Calculated properties

When a sheet of BiSbTe3 [C2/m] (1 layer) is calculated with r²SCAN+rVV10, the electron affinity is 4.19 eV.

When a (0001)-oriented trigonal YbMg2Sb2 surface [P-3m1] (7.4 Å thin film) is calculated with HSE03 (remark: 4f levels left out), the electron affinity is 2.32 eV.

When an atomically thin sheet of W2MoS4Se2 is calculated with DFT (PBE) (remark: doubtful), the electron affinity is 4.03 eV.

When a sheet of NaGeI3 [P21/m] (1 layer) is calculated with optB86b-vdW, the electron affinity is 3.30 eV.

We ran HSE06@PBE on an atomically thin sheet of monoclinic BiSb5Se3Te6 [Cm] (2-layer-thick film) and found that its electron affinity is 4.28 eV.

When the (11-20) surface of Sn4GeSeTe4 [R3m] (4.3 Å film) is calculated with DFT (PBEsol), the electron affinity is 3.86 eV.

When an atomically thin sheet of monoclinic Sn4S7Se [Cm] (2-layer-thick film) is calculated with HSE06@PBE (remark: doubtful), the electron affinity is 5.09 eV.

When a (010)-oriented monoclinic SiO2 surface [Cc] (13.2 Å thin film) is calculated with HSE06@PBE, the electron affinity is 4.41 eV. In experiments on SiO2 (amorphous), the electron affinity is 0.9 eV (298 K).

When a (11-20)-oriented rhombohedral InBAs2 surface [R3m] (7.5 Å thin film) is calculated with revPBE+D3(BJ), the electron affinity is 4.06 eV.

We ran DFT-LDA on an atomically thin sheet of monoclinic HfPtSSe3 [Cm] (4-layer-thick film) (remark: doubtful) and found that its electron affinity is 5.09 eV.

We ran vdW-DF on the (010) surface of YPb2VO6 [Amm2] (6.2 Å film) and found that its electron affinity is 2.64 eV.

When a (100)-oriented t-HfO2 surface (10.8 Å thin film) is calculated with DFT (r2SCAN) (remark: doubtful: the cells may differ in a second way, such as a distortion that only some of them made, so their differences needn't come from the stated change), the electron affinity is 1.68 eV. When HfO2 (phase not stated) is measured, the electron affinity is 2.7 eV.